Calculated properties

Q: What does MACE-MPA-0 (machine-learned potential) give for InAl3Sb4 (Pmm2) (-1.5% biaxial strain in the (100) plane)?
A: The strain energy Es is 4.104 meV/atom and the average in-plane stress (tensile positive) is -1.416 GPa.

Task: estimate the PW91 result for tetragonal ordered Hf0.5Zr0.25Ti0.25O2 (P-42m, No. 111) (under biaxial strain of +2.4% in the (001) plane).
Answer: strain energy Es 15.25 meV/atom and average in-plane stress (tensile positive) 8.927 GPa

Q: What does PBE+D3(BJ) give for In3GaTeSe3 (P3m1) (+1.2% biaxial strain in the (0001) plane)?
A: The strain energy Es is 1.929 meV/atom and the average in-plane stress (tensile positive) is 0.865 GPa.

Task: estimate the PBEsol result for orthorhombic TlGaPAs (Pmm2, No. 25) (under uniaxial strain of -1% in the [001] direction).
Answer: strain energy Es 0.450 meV/atom and σ_uniaxial (tensile > 0) -0.579 GPa

Task: estimate the MACE-MPA-0 (machine-learned potential) result for tetragonal KHF2 (under uniaxial strain of +0.75% in the [100] direction).
Answer: strain energy Es 0.106 meV/atom and σ_uniaxial (tensile > 0) 0.314 GPa

Q: What does r²SCAN+D3(BJ) give for calomel (HgCl) (under biaxial strain of +2% in the (100) plane)?
A: The strain energy Es is 2.321 meV/atom and the average in-plane stress (tensile positive) is 0.711 GPa.

Q: What does MACE-MPA-0+D3(BJ) (machine-learned potential) give for monoclinic ordered ZnGa0.5Al1.5O4 (Cm, No. 8) (under biaxial strain of +0.75% in the (001) plane)?
A: The strain energy Es is 0.889 meV/atom and the average in-plane stress (tensile positive) is 1.860 GPa.

Task: estimate the rigid-ion Morse (force field) result for cubic ordered Ba0.5Sr0.5TiO3 (Fm-3m, No. 225) (under biaxial strain of +1.5% in the (111) plane).
Answer: strain energy Es 6.366 meV/atom and average in-plane stress (tensile positive) 5.311 GPa